DFT results

compound; case; method; remark; result
Ge(100)-(2×1):H (one H on each dimer atom) after adsorbing 0.8 HF per nm²; 1.28 nm² supercell; r2SCAN+rVV10; a rebuilt layer, which a real surface needn't reach; "Q_Bader (mean) of added H bound to 1 Ge -0.32 e; mean length of the H-Ge bonds formed by added H with Ge coordination number 1 1.538 Å"
AlN (0001) face bearing NH3 on one in four first-layer Al atoms and NH2 on all the others, once it has adsorbed 2.0 HCl/nm²; 1.00 nm² supercell; r2SCAN+rVV10; "a rebuilt layer, which a real surface needn't reach; the polar slab has an unscreened field"; mean Bader charge (added Cl held by hydrogen bonds alone) -0.79 e
rearranged configuration of clean monoclinic ZrO2(001) after HF adsorption at 5.6 molecules/nm²; 1.07 nm² supercell; r2SCAN+rVV10; a rebuilt layer, which a real surface needn't reach; "Q_Bader (mean) of added H bound to 1 O 0.63 e; mean length of the H-O bonds formed by added H with O coordination number 1 0.976 Å"
initially clean GaAs(110) with 0.7 adsorbed HCl molecules per nm²; 1.35 nm² supercell; r2SCAN+rVV10; -; "Q_Bader (mean) of added H bound to 1 As -0.20 e; mean length of the H-As bonds formed by added H with As coordination number 1 1.510 Å"